DFT results

interstitial H near the interface of amorphous HfO2 on amorphous Al2O3, 1.1 Å into the amorphous Al2O3 from interface 1, bonded to 1 O at charge +1, bonded to 1 Al + 1 Hf at charge -1 by TASK (remark: one site in one model; a metastable level in HSE06; the same calculation in HSE06 missed its lab check) => transition level above valence band of amorphous HfO2 (0/-1) 1.25 eV
V_O with added H near the a-HfO<sub>2</sub>/a-SiO<sub>2</sub> interface, z = 2.7 Å into amorphous HfO<sub>2</sub>, with z = 0 at interface 1 by HSE06 (remark: one site in one model; the passivant doesn't stay bonded at the defect; a nearby site is lower; a lower state of another sort isn't counted; this method missed its lab check) => transition level above valence band of amorphous HfO2 (+3/+1) 2.73 eV